Compound; Space group; Method; Result; lab value
tetragonal manganese palladium arsenide (Mn2Pd8As); P4/mmm, no. 123; DFT-r2SCAN; formation enthalpy -0.4 eV/atom; -
tetragonal actinium bismuth telluride (Ac4BiTe3); I4/mmm, no. 139; r2SCAN+rVV10; computed energy gap 0.0 eV; -
CsIn2PuCl6; P1; DFT-HSE06; computed smallest direct band-gap energy E_g,dir 3.19 eV; -
Zn2InGa2; I4/mmm; DFT-r2SCAN; "minimum Ga–Ga interatomic distance 2.49 angstrom; nearest-neighbour bond length d(Zn–Ga) 2.59 angstrom; nearest-neighbour bond length d(In–Ga) 3.12 angstrom"; -
hexagonal La4P3Te; P6_3/mmc, no. 194; r2SCAN+rVV10; "imaginary dielectric function ε_2 (interband only) at 0.5 eV 23; imaginary dielectric function ε_2 (interband only) at 0.75 eV 17; imaginary dielectric function ε_2 (interband only) at 1 eV 3.4; imaginary dielectric function ε_2 (interband only) at 1.25 eV 0.63; imaginary dielectric function ε_2 (interband only) at 1.5 eV 0.40; imaginary dielectric function ε_2 (interband only) at 2 eV 5.8"; -
orthorhombic potassium lanthanum chloride (K2LaCl5); Pnma, no. 62; r2SCAN+rVV10; compression modulus 23 GPa; -
tetragonal intermetallic Sr4ZnGa; P4/mmm, no. 123; r2SCAN+rVV10; "imaginary dielectric function ε_2 (interband only) at 0.5 eV 77; imaginary dielectric function ε_2 (interband only) at 0.75 eV 44; imaginary dielectric function ε_2 (interband only) at 1 eV 28; imaginary dielectric function ε_2 (interband only) at 1.25 eV 19; imaginary dielectric function ε_2 (interband only) at 1.5 eV 14; imaginary dielectric function ε_2 (interband only) at 2 eV 8.1"; -
K3TeO4F; P-43m; DFT-r2SCAN; formation enthalpy -1.8 eV/atom; -
PbPmInBr6; P-31c; r2SCAN+rVV10; "average Bader charge of Pb 1.21 e; average Bader charge of Pm 2.03 e; average Bader charge of In 0.78 e; average Bader charge of Br -0.67 e"; -
hollandite-type KIr4O8; C2/m, no. 12; DFT-r2SCAN; "C44 58.5 GPa; C55 16.1 GPa; C66 54.8 GPa; C15 35.3 GPa; C25 15.1 GPa; C35 -3.2 GPa"; -
monoclinic intermetallic RhAu2Bi4; C2/m, no. 12; r2SCAN+rVV10; formation enthalpy 0.0 eV/atom; -
hexagonal FeBO3; P6_3/mmc, no. 194; r2SCAN+U; "distance to the convex hull 148 meV per atom; calculated density 3.31 g/cm³"; FeBO3 (trigonal, R-3c): density 4.28 g/cm³ (298 K, X-ray density)
orthorhombic lanthanum platinum silicide (LaPt4Si); Cmcm, no. 63; DFT-r2SCAN; "mean Bader atomic volume of lanthanum 18.4 Å3; mean Bader atomic volume of platinum 19.8 Å3; mean Bader atomic volume of silicon 8.4 Å3"; -
monoclinic intermetallic Ag2Au2Zn; C2/c, no. 15; DFT-r2SCAN; "nearest-neighbour bond length d(Au–Zn) 2.76 angstrom; minimum Ag–Ag interatomic distance 2.81 angstrom"; -
triclinic C15H18N2; P-1, no. 2; r2SCAN+rVV10; "bulk-to-shear modulus ratio 2.20; longitudinal acoustic velocity 3.83 km/s; transverse acoustic velocity 2.04 km/s; average sound velocity 2.27 km/s; θ_D 331 K; minimum lattice thermal conductivity 1.0 W/m·K"; -
C4H14Al2N2O10P2; P21/c; r2SCAN+rVV10 shifted to the HSE06 gap; "E_onset (direct absorption, α = 1/μm) 7.82 eV; computed onset energy in excess of the band gap E_g 0.67 eV; E_onset (direct absorption, α = 10/μm) 8.81 eV; 589 nm absorption coefficient due to k-conserving transitions 0.00 per μm; ideal PCE at 0.5 μm absorber thickness (direct transitions only) 0.0 %"; -